{"formula": "WMo3S7Te", "sg": "P3m1", "case": "+2% biaxial strain in the (0001) plane, other dimensions held", "xc": "PBE+D3(BJ)", "remark": "doubtful: the gap is so narrow that the bands may be crossed or inverted", "theoretical VBM–CBM gap [eV]": 0.07}